{"formula": "gaseous As(O)H2⁻", "case": "singlet, anion of: dihydridooxoarsenic", "xc": "ωB97X-D3(BJ)", "ZPE [eV]": 0.445}
{"formula": "gaseous Ni(O2CH)2", "case": "name: bis(formato)nickel", "xc": "ωB97X-D3(BJ)", "remark": "a ground state's spin is unsure", "ZPE [eV]": 1.324}
{"formula": "gaseous Mn(OAc)⁻", "case": "sextet, anion of: (acetato)manganese", "xc": "ωB97X-D3(BJ)", "ZPE [eV]": 1.376, "lowest vibrational frequency in the harmonic approximation [1/cm]": 21, "harmonic wavenumber of the highest-frequency mode [1/cm]": 3162}
{"formula": "gaseous GeH2(py)", "case": "name: dihydrido(pyridine)germanium", "xc": "ωB97X-D3(BJ)", "ZPE [eV]": 2.879}
{"formula": "gaseous SiMe2(NHSiMe3)", "case": "name: dimethyl(trimethylsilylamido)silicon", "xc": "ωB97X-D3(BJ)", "ZPE [eV]": 5.503}
{"formula": "gaseous VF3⁺", "case": "doublet, cation of: vanadium trifluoride", "xc": "ωB97X-D3(BJ)", "ZPE [eV]": 0.197}
{"formula": "gaseous TiOCl2⁺", "case": "doublet, cation of: dichlorooxotitanium", "xc": "ωB97X-D3(BJ)", "ZPE [eV]": 0.157}
{"formula": "gaseous TiBr", "case": "name: titanium monobromide", "xc": "ωB97X-D3(BJ)", "ZPE [eV]": 0.019, "ω_harm [1/cm]": 312}
{"formula": "gaseous WCpH2", "case": "name: (cyclopentadienyl)dihydridotungsten", "xc": "ωB97X-D3(BJ)", "remark": "a ground state's spin is unsure", "ZPE [eV]": 2.605}
{"formula": "gaseous HfF2Cl2⁺", "case": "doublet, cation of: dichlorodifluorohafnium", "xc": "ωB97X-D3(BJ)", "ZPE [eV]": 0.169, "lowest vibrational frequency in the harmonic approximation [1/cm]": 77, "harmonic wavenumber of the highest-frequency mode [1/cm]": 723}
{"formula": "gaseous TaF4(OiPr)⁻", "case": "doublet, anion of: tetrafluoro(isopropoxo)tantalum", "xc": "ωB97X-D3(BJ)", "ZPE [eV]": 2.879}
{"formula": "gaseous TiS", "case": "name: titanium monosulfide", "xc": "ωB97X-D3(BJ)", "ZPE [eV]": 0.038, "ω_harm [1/cm]": 607}
{"formula": "gaseous SeF5⁺", "case": "singlet, cation of: selenium pentafluoride", "xc": "ωB97X-D3(BJ)", "ZPE [eV]": 0.400, "lowest vibrational frequency in the harmonic approximation [1/cm]": 143, "harmonic wavenumber of the highest-frequency mode [1/cm]": 872}
{"formula": "gaseous GaMe2(CH2SiMe3)", "case": "name: dimethyl(trimethylsilylmethyl)gallium", "xc": "ωB97X-D3(BJ)", "ZPE [eV]": 5.712}
{"formula": "gaseous SbH2(NH2)", "case": "name: amidodihydridoantimony", "xc": "ωB97X-D3(BJ)", "ZPE [eV]": 1.076, "lowest vibrational frequency in the harmonic approximation [1/cm]": 244, "harmonic wavenumber of the highest-frequency mode [1/cm]": 3662}
{"formula": "gaseous HfEtCl3⁺", "case": "doublet, cation of: trichloro(ethyl)hafnium", "xc": "ωB97X-D3(BJ)", "ZPE [eV]": 1.788}
{"formula": "gaseous InH2(NiPr2)⁺", "case": "doublet, cation of: (diisopropylamido)dihydridoindium", "xc": "ωB97X-D3(BJ)", "ZPE [eV]": 5.644}
{"formula": "gaseous MgClBr⁻", "case": "doublet, anion of: bromochloromagnesium", "xc": "ωB97X-D3(BJ)", "ZPE [eV]": 0.048}
{"formula": "gaseous CoCl2(PMe3)", "case": "name: dichloro(trimethylphosphine)cobalt", "xc": "ωB97X-D3(BJ)", "ZPE [eV]": 3.201}
{"formula": "gaseous Ru(PhEt)(chd)⁺", "case": "doublet, cation of: (1,3-cyclohexadiene)(ethylbenzene)ruthenium", "xc": "ωB97X-D3(BJ)", "ZPE [eV]": 7.821}
{"formula": "gaseous ZrMe", "case": "name: methylzirconium", "xc": "ωB97X-D3(BJ)", "remark": "a ground state's spin is unsure", "ZPE [eV]": 0.890, "lowest vibrational frequency in the harmonic approximation [1/cm]": 322, "harmonic wavenumber of the highest-frequency mode [1/cm]": 3100}
{"formula": "gaseous AlMe2(NH2)⁺", "case": "doublet, cation of: amidodimethylaluminium", "xc": "ωB97X-D3(BJ)", "ZPE [eV]": 2.597}
{"formula": "gaseous GeMe3(OH)⁺", "case": "doublet, cation of: hydroxytrimethylgermane", "xc": "ωB97X-D3(BJ)", "ZPE [eV]": 3.315}
{"formula": "gaseous InMe(dmp)⁻", "case": "singlet, anion of: (3-dimethylaminopropyl)(methyl)indium", "xc": "ωB97X-D3(BJ)", "ZPE [eV]": 5.453}